DFT results

With r²SCAN, we obtain for an Al_Zn center in ZnIr3V2 (space group P4/mmm, #123) (on 1 of 4 sublattice sites) a substitutional energy of -1.28 eV.